Simulation summary

Formula, Case, Method, Remark, Thermodynamically stable charge state over the entire 4H-SiC band gap [e]
near-interface V_O at the 4H-SiC(11-20)/SiO2 interface, "2-coordinated site (all Si) in amorphous SiO2, 4.4 Å away from interface 1", HISS, one site in one model; shallow levels aren't counted, 0.00